Computed values

We ran PBEsol on HSE06 geometries on Sr incorporated on the Zr sublattice in monoclinic ZrO2 (space group P2_1/c) (charge -1, spin 1/2, about C1 symmetry, nucleus: Zr with 7 O at 1.98 to 2.34 Å, 2.11 Å from the atom with the most spin) (remark: this charge is never the stable one; the isotropic part is numerically unsure by about 3 MHz; the isotropic part lacks core polarization) and found that its isotropic ⁹¹Zr hyperfine coupling a is 9.68 MHz.